Simulation summary

1. MnO4V (Cmmm, no. 65): rSCAN (remark: doubtful) D(E) averaged from about 0.2 eV below to about 0.2 eV above E_F 0.278 states/eV per atom, spin polarization near the Fermi level 99.98 %, maximum spin magnetic moment on a single atom 3.055 μB
2. HfLa2Sn2 (Immm, no. 71): AM05 D(E) averaged from about 0.2 eV below to about 0.2 eV above E_F 0.903 states/eV per atom
3. B20 chromium monogermanide, (001)-plane biaxial strain: -1%: DFT (PBEsol) D(E) averaged from about 0.2 eV below to about 0.2 eV above E_F 0.975 states/eV per atom, spin polarization near the Fermi level 26.77 %, maximum spin magnetic moment on a single atom 0.730 μB, total energy per atom referenced to zero strain 3.122 meV atom⁻¹, mean biaxial stress (tension positive) -3.651 GPa
4. TaTe6Zr2 (C2/m, no. 12): mBEEF D(E) averaged from about 0.2 eV below to about 0.2 eV above E_F 0.441 states/eV per atom